Simulation summary

rev-vdW-DF2 predicts that iPrOH adsorbed on bare Pt(111) (coverage 0.94 per nm², intact) has a shortest O-Pt bond length between adsorbate and surface of 2.31 angstrom.